DFT results

r2SCAN predicts that MgCoGa3 [Pnma] has a R(450 nm) of 57 %, a R(550 nm) of 57 %, a R(633 nm) of 54 % and a R(650 nm) of 55 %. r2SCAN predicts that Pt8Ga2As [P4/mmm] has a number of 5d electrons per platinum atom in filled states of 8.9, a normalized first moment of the occupied Pt 5d projected density of states about E_F of -3.41 eV, a number of 4s electrons per gallium atom in filled states of 1.2, a normalized first moment of the occupied Ga 4s projected density of states about E_F of -7.03 eV, a number of 4p electrons per gallium atom in filled states of 2.1 and a normalized first moment of the occupied Ga 4p projected density of states about E_F of -4.95 eV. r2SCAN gives Nb2V3Mo [R-3m] an average QTAIM atomic volume of Nb of 16.7 Å^3, an average QTAIM atomic volume of V of 13.2 Å^3 and an average QTAIM atomic volume of Mo of 20.4 Å^3. r2SCAN predicts that Sr2Pd2Ga [Immm] has a perceptual lightness L* of 79, an a* of -4, a CIELAB b* of 11 and a C*_ab of 12. r2SCAN gives Sr2MgSnO5 [Cmc21] a C11 of 216 GPa, a C12 of 41.7 GPa, a C13 of 26.9 GPa, a C22 of 171 GPa, a C23 of 61.7 GPa and a C33 of 66.8 GPa. r2SCAN+rVV10 gives Fr2RbSbBr6 [Fm-3m] a mean energy of the filled bromine 4p states measured from the valence band edge of -1.85 eV. r2SCAN predicts that Sr2O(SO4) [C2/m] has a cell volume per atom of 15.4 Å³/atom. r2SCAN predicts that YMg3Rh [P21/m] has a K_0 of 56 GPa. r2SCAN predicts that CrNiRu [P21/m] has a plasma frequency of 2.66 eV, a square root of the mean-square Fermi velocity of 2.01 ×10⁵ m/s, a ρ_0 × λ of 16.2 ×10⁻¹⁶ Ω m², a smallest principal plasma frequency of 2.44 eV, a highest plasma frequency ω_p in any direction of 2.85 eV and a ρ_0λ along the best axis of 13.8 ×10⁻¹⁶ Ω m². r2SCAN+U predicts that AgNiPdO4 [Imma] has a cell volume per atom of 11.7 Å³/atom. r2SCAN predicts that HoAu2Si2 [I4/mmm] has a K_0 of 130 GPa. HSE06 predicts that CuMg(SO4)2 [P21/c] has a calculated bandgap of 4.04 eV. r2SCAN + SOC predicts that SnP2Se3S3 [R3] has a valence-band spin splitting Δ_v of 12 meV, an energy separation of the spin-split conduction bands of 0.00 meV and a k-linear conduction-band spin-splitting coefficient of 0.23 eV Å. r2SCAN+U+rVV10 gives Tl2MnCl6 [Fm-3m] a mean energy of the filled chlorine 3p states measured from the valence band edge of -1.91 eV. r2SCAN+rVV10 predicts that C11H5AuCl2F5N [P-1] has an average QTAIM atomic volume of N of 12.1 Å^3, an average QTAIM atomic volume of H of 6.1 Å^3, an average QTAIM atomic volume of Au of 18.8 Å^3, an average QTAIM atomic volume of C of 9.9 Å^3, an average QTAIM atomic volume of Cl of 27.7 Å^3 and an average QTAIM atomic volume of F of 15.4 Å^3. r2SCAN+rVV10 predicts that VSbS4 [C2/m] has a hole density-of-states effective mass of 5.6 mₑ, a valence-band effective DOS at 300 K of 3.3e+20 cm⁻³ and a spacing between the uppermost valence band and the next one of like spin of 0.04 eV.